compound  symmetry  method  remark  magnetic moment per atom [Bohr magnetons per atom]
Ba$_{4}$SnS$_{4}$F$_{4}$  I$\bar{4}$2m  DFT-r2SCAN  -  0.00
SiAsH  P21/m  HSE06+D3  -  0.00
LiSc$_{2}$Cd$_{4}$Al  P4/mmm  DFT-PBEsol  -  0.00
A15 Zr$_{3}$Au  -  DFT-r2SCAN  -  0.00
NaPb$_{2}$BiO$_{6}$  R3  DFT-r2SCAN  -  0.00
SrNiGeH  P4/nmm  DFT-r2SCAN  -  0.00
Pt$_{2}$HfGa  I4/mmm  DFT-r2SCAN  -  0.00
Cs$_{2}$PdTeSe  Imm2  r2SCAN+rVV10  -  0.00
In2ZrBr6  Fm-3m  r2SCAN+rVV10  -  0.00
Na$_{2}$MoO$_{4}$  Fd$\bar{3}$m  DFT-r2SCAN  -  0.00
KNaLiPd$_{3}$  R3m  DFT-r2SCAN  -  0.00
InBi  P4/nmm  DFT-r2SCAN  -  0.00
LuTiNbO6  Cm  DFT-HSE06  -  0.00
Mg2AuGa3  P63/mmc  DFT-r2SCAN  -  0.00
Zr$_{2}$CHF  P3m1  r2SCAN+rVV10  -  0.00
Na2LiPO4  I-42m  r2SCAN+rVV10  -  0.00
Mg$_{3}$GeS$_{4}$  R3m  DFT-HSE06  -  0.00
scheelite-type RbReO$_{4}$  -  DFT-r2SCAN  -  0.00
Ca2ZnGe2  P4/mbm  DFT-r2SCAN  -  0.06
ZnAl$_{2}$GeN$_{4}$  Pc  r2SCAN+rVV10  -  0.00
HfTiH$_{3}$  Pma2  DFT-r2SCAN  the magnetic order is undecided  0.00
Hg$_{2}$(CN$_{2}$)Cl$_{2}$  P2$_{1}$/c  DFT-r2SCAN  -  0.00
Ti$_{2}$O$_{3}$F$_{2}$  Cm  vdW-DF3-opt2  -  0.00
TlBi2  Cmmm  DFT-PBEsol  -  0.00